Calculated properties

Formula  Symmetry  Functional  Atomic volume [Å3/atom]
ordered IrGe₀.₅Si₀.₅  #25  SevenNet-0 (machine-learned potential)  14.7